First-principles data

Hg3KCs4F12 (Im-3m) by r2SCAN => magnetic polarization J 0.029 T, DOS spin polarization at EF -99 %
AmZnFrSe3 (Cmcm) by r²SCAN+rVV10 => americium site moment 6.00 μB
RbMnP3O9 (Pnma) by r²SCAN+U => volume 15.2 Å³ per atom
Hf2ZrCo (Pnma) by r2SCAN => Hf-site Vzz 16.6 ×10²¹ V/m², electric field gradient asymmetry η at the hafnium nucleus 0.51, Hf quadrupolar coupling magnitude 1351 MHz, highest nuclear quadrupole resonance frequency of hafnium 282 MHz, Zr-site Vzz -4.79 ×10²¹ V/m², electric field gradient asymmetry η at the zirconium nucleus 0.82